Computed values

[r²SCAN] non-crystalline Ga-Zn oxide of metal composition Ga:Zn = 1:1, O atom (bonded to 2 Ga and 1 Zn; 3.46 Å from the defect) at interstitial H (charge -1; as H on metal; nearest metals Zn at 1.7 Å, Zn at 1.9 Å, Zn at 2.3 Å, Zn at 2.8 Å and Zn at 3.0 Å) (remark: such values missed their lab check; a learned potential made the glass; usually not the lowest form at this charge; includes a lasting rearrangement of the glass): nuclear quadrupole coupling constant C_Q of ¹⁷O = -5.07 MHz, quadrupole asymmetry parameter η = 0.73
[LAK on r2SCAN geometries] melt-quenched amorphous InGaZnO4 (quench rate 3 K/ps), O atom (bonded to 3 In and 1 Ga; 3.29 Å from the defect) at an O vacancy holding two H (charge 0; as two H on metals; the missing O was bonded to 2 In and 1 Ga; nearest metals Ga at 1.9 Å, In at 2.0 Å, In at 2.5 Å, Zn at 3.1 Å and Ga at 3.4 Å) (remark: such values missed their lab check; a learned potential made the glass): nuclear quadrupole coupling constant C_Q of ¹⁷O = 4.04 MHz
[r²SCAN] non-crystalline In-Ga oxide of metal composition In:Ga = 1:5, O atom (bonded to 3 Ga; 3.63 Å from the defect) at interstitial H (charge +1; as a hydroxyl; nearest metals Ga at 2.5 Å, Ga at 2.5 Å, Ga at 2.7 Å, Ga at 2.8 Å and Ga at 3.1 Å) (remark: such values missed their lab check; a learned potential made the glass): nuclear quadrupole coupling constant C_Q of ¹⁷O = 5.91 MHz, quadrupole asymmetry parameter η = 0.45
[LAK on r2SCAN geometries] a-In–Ga–Zn–O with cation ratio In:Ga:Zn = 2:1:1, O atom (bonded to 3 In and 1 Ga; 2.62 Å from the defect) at an O vacancy holding two H (charge +2; as one H on metal and a hydroxyl; the missing O was bonded to 1 In, 1 Ga and 2 Zn; nearest metals In at 1.8 Å, Zn at 2.0 Å, Zn at 2.2 Å, Ga at 2.4 Å and Zn at 3.6 Å) (remark: such values missed their lab check; a learned potential made the glass): nuclear quadrupole coupling constant C_Q of ¹⁷O = 1.82 MHz
[HSE06 on r2SCAN geometries] amorphous In-Ga-Zn oxide (In:Ga:Zn = 4:2:3), O atom (bonded to 1 In, 1 Ga and 2 Zn; 2.71 Å from the defect) at an O vacancy holding two H (charge 0; as two H on metals; the missing O was bonded to 2 In and 2 Ga; nearest metals Ga at 1.7 Å, Ga at 2.2 Å, In at 2.4 Å, In at 2.4 Å and Zn at 3.6 Å) (remark: such values missed their lab check; a learned potential made the glass): nuclear quadrupole coupling constant C_Q of ¹⁷O = -1.83 MHz
[LAK on r2SCAN geometries] a-In–Ga–Zn–O with cation ratio In:Ga:Zn = 1:1:2, O atom (bonded to 2 In and 1 Ga; 2.91 Å from the defect) at an O vacancy (charge +2; the missing O was bonded to 1 In, 1 Ga and 2 Zn; nearest metals Zn at 2.4 Å, In at 2.4 Å, Zn at 2.6 Å, Ga at 2.8 Å and Ga at 3.6 Å) (remark: such values missed their lab check; a learned potential made the glass; includes a lasting rearrangement of the glass): nuclear quadrupole coupling constant C_Q of ¹⁷O = -4.73 MHz
[r2SCAN with semicore states] a-In–Ga–Zn–O with cation ratio In:Ga:Zn = 3:2:1, O atom (bonded to 2 In and 1 Ga at 1.83 to 2.14 Å), melt-quench model no. 1, without defects (remark: such values missed their lab check; a learned potential made the glass): nuclear quadrupole coupling constant C_Q of ¹⁷O = 4.86 MHz
[r²SCAN] amorphous In-Ga oxide (In:Ga = 2:1), O atom (bonded to 2 In and 1 Ga; 3.57 Å from the defect) at interstitial H (charge +1; as a hydroxyl; nearest metals Ga at 2.4 Å, In at 2.4 Å, Ga at 2.6 Å, Ga at 2.6 Å and In at 2.8 Å) (remark: such values missed their lab check; a learned potential made the glass; includes a lasting rearrangement of the glass): nuclear quadrupole coupling constant C_Q of ¹⁷O = 4.95 MHz, quadrupole asymmetry parameter η = 0.25
[LAK on r2SCAN geometries] a-In–Ga–Zn–O with cation ratio In:Ga:Zn = 3:1:2, O atom (bonded to 2 In, 1 Ga and 1 Zn; to 2 In and 1 Ga without the defect; 3.72 Å from the defect) at interstitial H (charge +1; as a hydroxyl; nearest metals Zn at 2.3 Å, Zn at 2.3 Å, Zn at 2.5 Å, In at 2.6 Å and In at 2.7 Å) (remark: such values missed their lab check; a learned potential made the glass): nuclear quadrupole coupling constant C_Q of ¹⁷O = 3.33 MHz
[HSE06 on r2SCAN geometries] a-In–Ga–Zn–O with cation ratio In:Ga:Zn = 5:1:3, O atom (bonded to 3 In and 1 Zn; 2.59 Å from the defect) at an O vacancy holding one H (charge -1; as H on metal; the missing O was bonded to 3 In and 1 Zn; nearest metals In at 1.9 Å, Zn at 2.3 Å, In at 2.3 Å, In at 2.5 Å and In at 3.7 Å) (remark: such values missed their lab check; a learned potential made the glass; it may ionize in a larger cell; metals trap two of the electrons, and in HSE06 such forms are almost never as stable as charge +1; the sign means little, as η is near 1): nuclear quadrupole coupling constant C_Q of ¹⁷O = -1.27 MHz
[r²SCAN] non-crystalline Ga-Zn oxide of metal composition Ga:Zn = 1:2, O atom (bonded to 1 Ga and 3 Zn; 3.96 Å from the defect) at interstitial H (charge -1; as a hydroxyl; nearest metals Zn at 2.4 Å, Ga at 2.4 Å, Zn at 2.4 Å, Zn at 2.7 Å and Zn at 2.7 Å) (remark: such values missed their lab check; a learned potential made the glass; metals trap two of the electrons, and in HSE06 such forms are almost never as stable as charge +1): nuclear quadrupole coupling constant C_Q of ¹⁷O = 2.34 MHz, quadrupole asymmetry parameter η = 0.35
[r²SCAN] a-In–Ga–Zn–O with cation ratio In:Ga:Zn = 5:1:6, O atom (bonded to 3 In and 1 Ga; to 2 In and 1 Ga without the defect; 3.79 Å from the defect) at interstitial H (charge -1; as a hydroxyl; nearest metals In at 2.2 Å, Zn at 2.4 Å, Zn at 2.5 Å, In at 2.5 Å and In at 2.9 Å) (remark: such values missed their lab check; a learned potential made the glass; metals trap two of the electrons, and in HSE06 such forms are almost never as stable as charge +1; includes a lasting rearrangement of the glass): nuclear quadrupole coupling constant C_Q of ¹⁷O = -3.47 MHz, quadrupole asymmetry parameter η = 0.11
[LAK on r2SCAN geometries] a-In–Ga–Zn–O with cation ratio In:Ga:Zn = 10:1:1, O atom (bonded to 2 In and 1 Ga; 3.18 Å from the defect) at an O vacancy (charge +2; the missing O was bonded to 2 In, 1 Ga and 1 Zn; nearest metals Zn at 1.9 Å, In at 2.3 Å, In at 2.5 Å, Ga at 2.5 Å and Ga at 3.6 Å) (remark: such values missed their lab check; a learned potential made the glass): nuclear quadrupole coupling constant C_Q of ¹⁷O = 4.80 MHz
[LAK on r2SCAN geometries] non-crystalline In-Zn oxide of metal composition In:Zn = 2:1, O atom (bonded to 3 In and 1 Zn; 3.31 Å from the defect) at an O vacancy (charge 0; the missing O was bonded to 3 In and 1 Zn; nearest metals In at 1.7 Å, Zn at 1.8 Å, In at 2.2 Å, In at 3.0 Å and In at 3.3 Å) (remark: such values missed their lab check; a learned potential made the glass; it may ionize in a larger cell): nuclear quadrupole coupling constant C_Q of ¹⁷O = 3.89 MHz
[r²SCAN] a-In–Ga–Zn–O with cation ratio In:Ga:Zn = 1:4:1, O atom (bonded to 3 Ga and 1 Zn; 2.29 Å from the defect) at an O vacancy holding one H (charge -1; as H on metal; the missing O was bonded to 3 Ga; nearest metals Ga at 1.8 Å, Ga at 2.0 Å, Ga at 2.3 Å, In at 2.8 Å and Ga at 2.9 Å) (remark: such values missed their lab check; a learned potential made the glass; metals trap two of the electrons, and in HSE06 such forms are almost never as stable as charge +1; includes a lasting rearrangement of the glass): nuclear quadrupole coupling constant C_Q of ¹⁷O = 4.25 MHz, quadrupole asymmetry parameter η = 0.42
[LAK on r2SCAN geometries] amorphous In-Zn oxide (In:Zn = 1:5), O atom (bonded to 1 In and 3 Zn; 3.46 Å from the defect) at an O vacancy (charge +2; the missing O was bonded to 3 In and 2 Zn; nearest metals In at 2.5 Å, In at 2.5 Å, Zn at 2.5 Å, In at 2.6 Å and Zn at 2.7 Å) (remark: such values missed their lab check; a learned potential made the glass): nuclear quadrupole coupling constant C_Q of ¹⁷O = -1.75 MHz